DFT results

crystal	space group	system	method	remark	result
YCo2B2	I4/mmm	averaged over orientations, single crystal with fully diffuse surfaces	r2SCAN + a Boltzmann size-effect model	not checked against measurements; its bulk resistivity comes from a calculation that missed its lab check	ρ(295 K) of a square wire, w = h = 5 nm 44.6 μΩ·cm; ρ(295 K) of a square wire, w = h = 10 nm 28.3 μΩ·cm; ρ(295 K) of a square wire, w = h = 20 nm 20.2 μΩ·cm; ρ(295 K) of a square wire, w = h = 50 nm 15.5 μΩ·cm
cubic YMgCu4	F-43m	single-crystalline, specularity parameter p = 0, average over crystal orientations	PBEsol + a Boltzmann size-effect model	not checked against measurements; its bulk resistivity comes from a calculation that missed its lab check	ρ(295 K) of a square wire, w = h = 5 nm 39.2 μΩ·cm; ρ(295 K) of a square wire, w = h = 10 nm 26.0 μΩ·cm; ρ(295 K) of a square wire, w = h = 20 nm 19.4 μΩ·cm; ρ(295 K) of a square wire, w = h = 50 nm 15.5 μΩ·cm
tetragonal ScNi2Si2	I4/mmm	J ⟂ [010] within the (101) surface plane, single crystal, Fuchs-Sondheimer-type diffuse surfaces with p = 0	r2SCAN + a Boltzmann size-effect model	not checked against measurements; its bulk resistivity comes from a calculation that missed its lab check	ρ(295 K) of a square wire, w = h = 5 nm 24.5 μΩ·cm; ρ(295 K) of a square wire, w = h = 10 nm 18.3 μΩ·cm; ρ(295 K) of a square wire, w = h = 20 nm 15.2 μΩ·cm
tetragonal SrAg2Ge2	I4/mmm	J ⟂ [1-11] within the (110) surface plane, single crystal, Fuchs-Sondheimer-type diffuse surfaces with p = 0	r2SCAN + a Boltzmann size-effect model	not checked against measurements; its bulk resistivity comes from a calculation that missed its lab check	ρ(295 K) of a square wire, w = h = 5 nm 50.0 μΩ·cm; ρ(295 K) of a square wire, w = h = 10 nm 31.6 μΩ·cm; ρ(295 K) of a square wire, w = h = 20 nm 22.3 μΩ·cm
LaPt	Cmcm	(011) top surface, current in that plane and perpendicular to [100], single crystal with fully diffuse surfaces	r2SCAN + a Boltzmann size-effect model	not checked against measurements; its bulk resistivity comes from a calculation that missed its lab check	ρ(295 K) of a square wire, w = h = 5 nm 52.4 μΩ·cm; ρ(295 K) of a square wire, w = h = 10 nm 37.5 μΩ·cm; ρ(295 K) of a square wire, w = h = 20 nm 30.1 μΩ·cm
cubic Li2PtIn	F-43m	single-crystalline, (001) top surface, I ∥ [110], specularity parameter p = 0 at all surfaces	r2SCAN + a Boltzmann size-effect model	not checked against measurements; its bulk resistivity comes from a calculation that missed its lab check	ρ(295 K) of a square wire, w = h = 5 nm 27.2 μΩ·cm; ρ(295 K) of a square wire, w = h = 10 nm 17.8 μΩ·cm; ρ(295 K) of a square wire, w = h = 20 nm 13.1 μΩ·cm
L12 ScGa3	Pm-3m	J ⟂ [100] within the (001) surface plane, single crystal, Fuchs-Sondheimer-type diffuse surfaces with p = 0	r2SCAN + a Boltzmann size-effect model	not checked against measurements; its bulk resistivity comes from a calculation that missed its lab check	ρ(295 K) of a square wire, w = h = 5 nm 32.7 μΩ·cm; ρ(295 K) of a square wire, w = h = 10 nm 22.5 μΩ·cm; ρ(295 K) of a square wire, w = h = 20 nm 17.3 μΩ·cm
hexagonal Au2InGa2	P63/mmc	single-crystalline, specularity parameter p = 0, average over crystal orientations	RPBE + a Boltzmann size-effect model	not checked against measurements; its bulk resistivity comes from a calculation that missed its lab check	ρ(295 K) of a square wire, w = h = 5 nm 44.3 μΩ·cm; ρ(295 K) of a square wire, w = h = 10 nm 31.5 μΩ·cm; ρ(295 K) of a square wire, w = h = 20 nm 25.2 μΩ·cm; ρ(295 K) of a square wire, w = h = 50 nm 21.5 μΩ·cm
2H Cu3Al martensite	-	upper face (011), I along [100], single grain, diffuse surfaces (p = 0), lattice parameters with a less than b	r2SCAN + a Boltzmann size-effect model	not checked against measurements; its bulk resistivity comes from a calculation that missed its lab check	ρ(295 K) of a square wire, w = h = 5 nm 18.7 μΩ·cm; ρ(295 K) of a square wire, w = h = 10 nm 11.0 μΩ·cm; ρ(295 K) of a square wire, w = h = 20 nm 7.13 μΩ·cm
L10 PdCd	-	J ⟂ [1-10] within the (111) surface plane, single crystal, Fuchs-Sondheimer-type diffuse surfaces with p = 0	r2SCAN + a Boltzmann size-effect model	not checked against measurements; its bulk resistivity comes from a calculation that missed its lab check	ρ(295 K) of a square wire, w = h = 5 nm 15.2 μΩ·cm; ρ(295 K) of a square wire, w = h = 10 nm 9.46 μΩ·cm; ρ(295 K) of a square wire, w = h = 20 nm 6.30 μΩ·cm
orthorhombic W2CoB2	Immm	single-crystalline, (111) top surface, I ∥ [1-10], specularity parameter p = 0 at all surfaces	r2SCAN + a Boltzmann size-effect model	not checked against measurements; its bulk resistivity comes from a calculation that missed its lab check	ρ(295 K) of a square wire, w = h = 5 nm 29.7 μΩ·cm; ρ(295 K) of a square wire, w = h = 10 nm 22.2 μΩ·cm; ρ(295 K) of a square wire, w = h = 20 nm 18.4 μΩ·cm
Ta2N	P-3m1	(0001) top surface, current in that plane and perpendicular to [11-20], single crystal with fully diffuse surfaces	r2SCAN + a Boltzmann size-effect model	not checked against measurements; its bulk resistivity comes from a calculation that missed its lab check	ρ(295 K) of a square wire, w = h = 5 nm 46.5 μΩ·cm; ρ(295 K) of a square wire, w = h = 10 nm 34.0 μΩ·cm; ρ(295 K) of a square wire, w = h = 20 nm 27.8 μΩ·cm
hexagonal Ti3SiC2	P63/mmc	single-crystalline, (10-11) top surface, I ∥ [-12-10], specularity parameter p = 0 at all surfaces	r2SCAN + a Boltzmann size-effect model	not checked against measurements; its bulk resistivity comes from a calculation that missed its lab check	ρ(295 K) of a square wire, w = h = 5 nm 44.4 μΩ·cm; ρ(295 K) of a square wire, w = h = 10 nm 30.6 μΩ·cm; ρ(295 K) of a square wire, w = h = 20 nm 23.6 μΩ·cm
orthorhombic Nb2B3	Cmcm	single-crystalline, (001) top surface, I ∥ [100], specularity parameter p = 0 at all surfaces	r2SCAN + a Boltzmann size-effect model	not checked against measurements; its bulk resistivity comes from a calculation that missed its lab check	ρ(295 K) of a square wire, w = h = 5 nm 37.4 μΩ·cm; ρ(295 K) of a square wire, w = h = 10 nm 24.2 μΩ·cm; ρ(295 K) of a square wire, w = h = 20 nm 17.6 μΩ·cm
YAu2Si2	I4/mmm	averaged over orientations, single crystal with fully diffuse surfaces	r2SCAN + SOC + a Boltzmann size-effect model	not checked against measurements; its bulk resistivity comes from a calculation that missed its lab check	ρ(295 K) of a square wire, w = h = 5 nm 55.2 μΩ·cm; ρ(295 K) of a square wire, w = h = 10 nm 37.6 μΩ·cm; ρ(295 K) of a square wire, w = h = 20 nm 28.7 μΩ·cm; ρ(295 K) of a square wire, w = h = 50 nm 23.6 μΩ·cm
D022 Al3Nb	I4/mmm	(110) top surface, current in that plane and perpendicular to [1-11], single crystal with fully diffuse surfaces, D022 structure	r2SCAN + a Boltzmann size-effect model	not checked against measurements; its bulk resistivity comes from a calculation that missed its lab check	ρ(295 K) of a square wire, w = h = 5 nm 224 μΩ·cm; ρ(295 K) of a square wire, w = h = 10 nm 126 μΩ·cm; ρ(295 K) of a square wire, w = h = 20 nm 75.5 μΩ·cm
CrB-type TaB	-	single-crystalline, (110) top surface, I ∥ [001], specularity parameter p = 0 at all surfaces	r2SCAN + a Boltzmann size-effect model	not checked against measurements; its bulk resistivity comes from a calculation that missed its lab check	ρ(295 K) of a square wire, w = h = 5 nm 33.7 μΩ·cm; ρ(295 K) of a square wire, w = h = 10 nm 20.9 μΩ·cm; ρ(295 K) of a square wire, w = h = 20 nm 14.2 μΩ·cm
tetragonal ZrNi2Al5	I4/mmm	J ⟂ [010] within the (101) surface plane, single crystal, Fuchs-Sondheimer-type diffuse surfaces with p = 0	r2SCAN + a Boltzmann size-effect model	not checked against measurements; its bulk resistivity comes from a calculation that missed its lab check	ρ(295 K) of a square wire, w = h = 5 nm 111 μΩ·cm; ρ(295 K) of a square wire, w = h = 10 nm 68.0 μΩ·cm; ρ(295 K) of a square wire, w = h = 20 nm 46.1 μΩ·cm
trigonal Pt2Al3	P-3m1	single-crystalline, specularity parameter p = 0, average over crystal orientations	PBEsol + a Boltzmann size-effect model	not checked against measurements; its bulk resistivity comes from a calculation that missed its lab check	ρ(295 K) of a square wire, w = h = 5 nm 44.0 μΩ·cm; ρ(295 K) of a square wire, w = h = 10 nm 25.4 μΩ·cm; ρ(295 K) of a square wire, w = h = 20 nm 15.9 μΩ·cm; ρ(295 K) of a square wire, w = h = 50 nm 10.1 μΩ·cm
cubic Cu2HfIn	Fm-3m	single-crystalline, (111) top surface, I ∥ [10-1], specularity parameter p = 0 at all surfaces	r2SCAN + a Boltzmann size-effect model	not checked against measurements; its bulk resistivity comes from a calculation that missed its lab check	ρ(295 K) of a square wire, w = h = 5 nm 41.2 μΩ·cm; ρ(295 K) of a square wire, w = h = 10 nm 26.3 μΩ·cm; ρ(295 K) of a square wire, w = h = 20 nm 19.1 μΩ·cm
rock-salt ZrN	-	J ⟂ [110] within the (001) surface plane, single crystal, Fuchs-Sondheimer-type diffuse surfaces with p = 0	r2SCAN + a Boltzmann size-effect model	not checked against measurements; its bulk resistivity comes from a calculation that missed its lab check; the phonons aren't converged	ρ(295 K) of a square wire, w = h = 5 nm 27.3 μΩ·cm; ρ(295 K) of a square wire, w = h = 10 nm 20.4 μΩ·cm; ρ(295 K) of a square wire, w = h = 20 nm 17.1 μΩ·cm
Heusler Ni2HfAl	Fm-3m	(110) top surface, current in that plane and perpendicular to [1-10], single crystal with fully diffuse surfaces	r2SCAN + a Boltzmann size-effect model	not checked against measurements; its bulk resistivity comes from a calculation that missed its lab check	ρ(295 K) of a square wire, w = h = 5 nm 47.9 μΩ·cm; ρ(295 K) of a square wire, w = h = 10 nm 43.4 μΩ·cm; ρ(295 K) of a square wire, w = h = 20 nm 41.0 μΩ·cm
B2 PdCu	-	single-crystalline, specularity parameter p = 0, average over crystal orientations	RPBE + a Boltzmann size-effect model	not checked against measurements; its bulk resistivity comes from a calculation that missed its lab check	ρ(295 K) of a square wire, w = h = 5 nm 25.4 μΩ·cm; ρ(295 K) of a square wire, w = h = 10 nm 15.1 μΩ·cm; ρ(295 K) of a square wire, w = h = 20 nm 9.79 μΩ·cm; ρ(295 K) of a square wire, w = h = 50 nm 6.50 μΩ·cm
tetragonal Pd5AgP	P4/mmm	J ⟂ [010] within the (101) surface plane, single crystal, Fuchs-Sondheimer-type diffuse surfaces with p = 0	r2SCAN + a Boltzmann size-effect model	not checked against measurements; its bulk resistivity comes from a calculation that missed its lab check	ρ(295 K) of a square wire, w = h = 5 nm 35.4 μΩ·cm; ρ(295 K) of a square wire, w = h = 10 nm 22.9 μΩ·cm; ρ(295 K) of a square wire, w = h = 20 nm 16.4 μΩ·cm